{"formula": "Lu5Y5Pt8Cu2Sn2Sb8", "sg": "#82", "xc": "HSE06", "calculated min. direct gap [eV]": 0.48}
{"formula": "Ti4SnC3(10-12) slab", "sg": "#194", "xc": "PBEsol", "work function φ [eV]": 3.61}
{"formula": "Te4S", "sg": "#5", "case": "temperature: 300", "xc": "derived from AMSET without the carriers' screening of phonons (r2SCAN's bands fitted to HSE06's, with spin-orbit coupling), and from the phonons' Boltzmann equation (r2SCAN+rVV10)", "maximum n-type thermoelectric figure of merit at 300 K using the computed κL": 0.36}
{"formula": "PbSnTe2", "sg": "R3m", "xc": "r2SCAN", "volume [Å3/atom]": 33.9}